First-principles data

compound  space group  functional  result
KLiHfF₆  P4₂/mmc  DFT-PBE  ρ 3.96 g/cm^3; E_hull (compound itself excluded from the hull) 16 meV atom⁻¹; atomisation energy per atom 5.17 eV atom⁻¹
Ca2Sc3Ge2Si2  P21/c  DFT-PBE  magnetic moment per atom 0.1 Bohr magnetons per atom
KTlO  C2/m  hybrid DFT (HSE06)  calculated VBM–CBM gap 1.9 eV
Heusler CeCu₂In  -  DFT-PBE  magnetic moment per atom 0.1 Bohr magnetons per atom
Ce₃U₂O₁₀  Immm  r²SCAN+U  V/N 14 Å3/atom
RbAuS₃  C2/c  r²SCAN+rVV10  ρ 4.69 g/cm^3; E_hull (compound itself excluded from the hull) 34 meV atom⁻¹; atomisation energy per atom 3.30 eV atom⁻¹
Ba13Ni2Zn4  Immm  DFT (r2SCAN)  maximum on-site magnetic moment 0.30 Bohr magnetons; μ0M 0.04 T; spin polarization ratio at the Fermi energy (absolute value) 4 %
SrPtAl₃  I4mm  r²SCAN+rVV10  magnetic moment per atom 0.0 Bohr magnetons per atom